Computed values

When one Kr atom in fluorine-doped silicate glass (SiOF) with 7 at% F (Si36F8O68 supercell) (site of lowest insertion energy in one supercell, nearest atom of the unperturbed glass 3.19 Å from its center, tightest contact Kr–O 3.27 Å, thermal motion neglected) is calculated with r2SCAN+rVV10 (remark: the glass is a bond-switching model), the net atomic charge on Kr (Bader) is 0.02 e, the displacement of the most displaced atom of the amorphous host is 0.08 Å and the glass strain energy is 0.01 eV. When the etch step (*Ge)2GeCl2 + Cl(g) → (*Ge)GeCl3 + *Ge• (Cl• breaking the Ge-Ge back bond; once the site has reacted with 1 Cl2) on (2×1)-reconstructed Ge(100) carrying one Cl on every dimer atom (cell area 1.28 nm²) is calculated with transition-state theory on HSE06-D3(BJ)//r2SCAN+rVV10 (remark: this method missed its lab check on barriers; includes the strain of a crowded layer; semilocal DFT tends to lower or remove radicals' barriers; the path was followed in a higher electronic state), the base-10 logarithm of the forward rate constant in s⁻¹ at 25 °C, with the adsorbed state as the initial state is 8.5, the base-10 logarithm of the forward rate constant in s⁻¹ at 250 °C, with the adsorbed state as the initial state is 9.8 and the base-10 logarithm of the forward rate constant in s⁻¹ at 600 °C, with the adsorbed state as the initial state is 10.6. When Rh(CF3C(O)CC(CF3)O)* → Rh* + CF3C(O)CC(CF3)O* on Rh(211) is calculated with harmonic transition-state theory on optB88-vdW//rev-vdW-DF2 (remark: the same calculation in rev-vdW-DF2 missed its lab check on barriers; an earlier saddle may be higher), the log₁₀ of the forward rate constant k_f (s⁻¹) at 200 °C is 6.8, the log₁₀ of the forward rate constant k_f (s⁻¹) at 300 °C is 7.9, the log₁₀ of the forward rate constant k_f (s⁻¹) at 400 °C is 8.6 and the lg(k_rev/s⁻¹) at 300 °C, site-normalised, unit coverages is 11.9. When interstitial O in TiAl in P4/mmm (under 1 bar of O2, if no compound forms) is calculated with RPBE on rescaled r2SCAN geometries (remark: not checked against measurements; run without spin, though r2SCAN would give the crystal moments; beyond the dilute limit, so only a formal value), the log10 of the oxygen solubility (atoms per host atom) at 100 °C is 35.9, the log10 of the oxygen solubility (atoms per host atom) at 400 °C is 17.8 and the log10 of the oxygen solubility (atoms per host atom) at 800 °C is 9.5. We ran DFT (LDA) on polar o-ZrO2 co-doped on the cation sublattice with Y (6.25%) and Nb (6.25%) (film orientation (001), biaxial strain 0%, one Zr28Y2Nb2O64 SQS, switching path: uniform, via tetragonal) (remark: the same calculation in r2SCAN+rVV10 missed its lab check; real films switch at far lower fields) and found that its intrinsic E_c from the steepest slope of the path (forward) is 8.8 MV/cm and its E_c (intrinsic, max. path slope, backward) is 9.1 MV/cm. When SnCl4 adsorbed on bare Mo(110) (coverage 0.89 per nm², reacted: split into Sn (on Mo) and 4 × Cl (on Mo), 4 Sn-Cl bonds opened) is calculated with r2SCAN+rVV10 (remark: this method missed its lab check), the reactive adsorption energy from the gas (negative if exothermic) is -8.79 eV. When a 2-atom Pd cluster on single-layer hexagonal BN (lowest-energy 2D structure, lying flat) is calculated with r2SCAN+rVV10, the shortest intracluster Pd–Pd distance is 2.68 Å, the shortest distance to a surface N atom is 2.17 Å, the net Bader charge of the cluster is 0.06 e, the m_s of the cluster (Hirshfeld, net) is 0.0 μ_B and the adhesion energy of the cluster to the support, without cluster relaxation energy (positive = attractive) is 1.74 eV. When the product complex of the gas-phase protolysis Ni(CH2CHCH2)Cp + HCOOH → Ni(HCOO)Cp + CH3CHCH2 (multiplicity = 1) is calculated with r2SCAN-D4//ωB97X-D3(BJ) (remark: not checked against measurements), the relative enthalpy at 298 K (vs. separated reactants) is -64.0 kJ/mol. We ran r2SCAN+rVV10 on the reaction Hf(NMe2)4 → C8H23HfN4* + H* (by C-H scission, on the surface's metal atoms; Hf(NMe2)4 = tetrakis(dimethylamido)hafnium) on clean (100) surface of TiN (supercell area of 1.16 nm²) (remark: crowded by its periodic images) and found that its d_TS(C–H) of the bond cleaved in the reaction is 1.55 Å, its minimum possible magnitude of the transition state's imaginary frequency is 1120 1/cm and its ZPE contribution to the energy of the transition state measured from the separated reactants is -0.04 eV. We ran rev-vdW-DF2 on adsorbed cyclo-CH2CH2CH2CHCH on the (10-11) surface of ruthenium and found that its d(C_ads–Ru_surf), shortest is 2.15 Å, its d(H_ads–Ru_surf), shortest is 1.94 Å, its longest intra-adsorbate C-H bond length is 1.16 Å and its r_max(C–C), adsorbate-internal bonds is 1.54 Å. We ran PBEsol ΔSCF on r2SCAN geometries on a Rh-on-Sn substitution in rutile SnO2 in P42/mnm, #136 (charge -1, atom: O with 2 Sn at 2.03 to 2.04 Å and 1 Rh at 2.05 Å, 2.1 Å from the defect) (remark: such values missed their lab check) and found that its O 1s core-level shift relative to the perfect crystal is -0.63 eV. We ran DFT-r2SCAN on C(i) migration in cubic CoAl in Pm-3m, #221 (rate-limiting transition state for 3D diffusion, C with 4 Co and 2 Al neighbors) (remark: run without spin, though r2SCAN would give the crystal moments; rough, from a coarse k-mesh) and found that its relaxation volume is 11.4 Å3. We ran r2SCAN with semicore states on an O atom (bonded to 2 In and 2 Zn at 1.98 to 2.34 Å) in a-In–Ga–Zn–O with cation ratio In:Ga:Zn = 3:1:2 (melt-quench model no. 4, without defects) (remark: such values missed their lab check; a learned potential made the glass) and found that its NQCC C_Q for ¹⁷O is -3.20 MHz. We ran DFT-r2SCAN on tetragonal (P42/nmc) ZrO2 with Gd on 12.5% of the cation sites, Si on 6.25% of the cation sites and compensating vacancies on 3.12% of the O sites (stress-free, one quasi-random Zr26Gd4Si2O62 cell) (remark: the same calculation in r2SCAN+rVV10 missed its lab check; the polar phase is strongly distorted; the tetragonal cell is distorted, and is tetragonal only on average) and found that its relative energy (polar Pca2_1 phase = 0) is -61.4 meV per formula unit. When the reaction of H2O2 with SnH3(GeH3) in water to give H2O and SnH3(OGeH3) (un-ionized molecules at 1 M in pure water, without explicit solvation) is calculated with LC-ωPBE-D3(BJ)/SMD//B3LYP-D4 (remark: checked against only a few measurements), the ΔG of reaction (25 °C) is -330.4 kJ/mol. We ran rev-vdW-DF2 on solid Zr(C8H13O3)4 (C8H13O3 has SMILES CC([O-])=CC(=O)OC(C)(C)C) (crystalline molecular solid, I41/a symmetry, primitive-cell Z = 2) (remark: this method missed its lab check on differences between like compounds) and found that its zero-point contribution to ΔH_sub is -5.4 kJ/mol.